Simulation summary

Li2CdGeSe2Te2 [Fmm2] by PET-OMAD-S (machine-learned potential) (remark: without LO-TO splitting) => highest phonon wavenumber at q = 0 (without LO–TO splitting) 385 1/cm
hexagonal BaCaPH [P63mc, hexagonal] by MACE-MPA-0 (machine-learned potential) (remark: without LO-TO splitting) => highest phonon wavenumber at q = 0 (without LO–TO splitting) 880 1/cm